First-principles data

Q: What does r²SCAN give for an O vacancy with added F near the interface of amorphous SiO2 on amorphous InGaZnO4 (model 2) (0.5 Å into the amorphous InGaZnO4 from interface 1) (remark: one site in one model; includes a wider rearrangement of the stack; a lower structure may be missing; not checked against measurements)?
A: The binding energy of F relative to interstitial F at 5.4 Å into the amorphous SiO2, positive for bound, EF at the a-InGaZnO4 VBM is 2.65 eV, the fluorine binding energy with respect to interstitial F 5.4 Å into amorphous SiO2 (positive = bound), Fermi level in the middle of the amorphous InGaZnO4 band gap is 3.41 eV and the binding energy versus interstitial F 5.4 Å into amorphous SiO2, positive if bound, n-type limit with EF at the a-InGaZnO4 CBM is 3.82 eV.